First-principles data

rev-vdW-DF2 run on reaction TiBr4* + SiH3* → TiBr3* + SiH3Br* on Si-terminated C49-TiSi2(021) (axes a < c < b) (remark: this method missed its lab check; the barrier may be too low, as DFT didn't follow the whole path; a lower minimum lies just before the saddle; DFT didn't follow the whole path) finished: activation energy relative to the separately adsorbed reactants = 0.71 eV